Computed values

When tetragonal K₅BrI₄ (I4/mmm, No. 139) is calculated with mBEEF, the effective mass of electrons is 0.41 m_e. We ran WC on monoclinic Sc₂SbAsSe₆ (Pm, No. 6) and found that its effective mass of electrons is 0.79 m_e. We ran HSE06 on rhombohedral KCoTe₂ (R3m, No. 160) (remark: doubtful) and found that its effective mass of electrons is 0.35 m_e. When monoclinic RhAlBr₆ (C2, No. 5) is calculated with r2SCAN+D3(BJ) (remark: doubtful), the effective mass of electrons is 1.58 m_e. When orthorhombic Be₃SO₂ (Cmc2₁, No. 36) is calculated with rVV10 (remark: doubtful), the effective mass of electrons is 0.75 m_e. We ran PBEsol on tetragonal MgPb₂Zn₂Se₅ (I4̄m2, No. 119) and found that its effective mass of electrons is 1.37 m_e. We ran MGGAC on cubic Rb₅Li₃O₄ (P4̄3m, No. 215) and found that its effective mass of electrons is 0.47 m_e. We ran MS-PBEl on CsCaSbBr6 (P312) and found that its effective mass of electrons is 1.56 m_e. When rhombohedral Ba₃Be₃AsP₂H₃ (R3, No. 146) is calculated with r2SCAN, the effective mass of electrons is 0.85 m_e. We ran PBEsol on Sc2GaAl2N5 (R3m) and found that its effective mass of electrons is 0.42 m_e. When triclinic Ba₂Ga₂Al₂Se₅S₃ (P1, No. 1) is calculated with r2SCAN, the effective mass of electrons is 0.36 m_e. We ran BEEF-vdW on monoclinic CsAlSe₃ (Cc, No. 9) and found that its effective mass of electrons is 1.29 m_e. We ran r2SCAN+D4 on trigonal CaAgCl₃ (P3̄1m, No. 162) and found that its effective mass of electrons is 0.62 m_e. When CdZrGeO5 (C2/c) is calculated with LDA, the effective mass of electrons is 0.43 m_e. When TePBr (P3m1) is calculated with rev-vdW-DF2, the effective mass of electrons is 0.24 m_e. When rhombohedral FrKBr₂ (R3̄m, No. 166) is calculated with LDA (VWN), the effective mass of electrons is 0.34 m_e. We ran PBEsol on Fr2Na6Te3Se (Fmm2) and found that its effective mass of electrons is 0.21 m_e. We ran LAK on tetragonal Rb₂MgI₄ (I4/mmm, No. 139) and found that its effective mass of electrons is 0.64 m_e. We ran PBEsol on tetragonal ZrSi₂C₃ (I4̄m2, No. 119) (remark: doubtful: the gap is so narrow that the bands may be inverted) and found that its effective mass of electrons is 0.27 m_e. We ran HSEsol on tetragonal SrPdCl₄ (I4/mcm, No. 140) and found that its effective mass of electrons is 0.64 m_e. When tetragonal YLi₅F₈ (I4̄m2, No. 119) is calculated with r2SCAN, the effective mass of electrons is 0.75 m_e. When rhombohedral Ba₃Sc₄O₉ (R3̄, No. 148) is calculated with SCAN+rVV10, the effective mass of electrons is 2.00 m_e. When Li2SnS3 (Imm2) is calculated with PBEsol, the effective mass of electrons is 0.33 m_e. When orthorhombic Li₉BiSb₂ (Immm, No. 71) is calculated with r2SCAN (remark: doubtful), the effective mass of electrons is 0.35 m_e.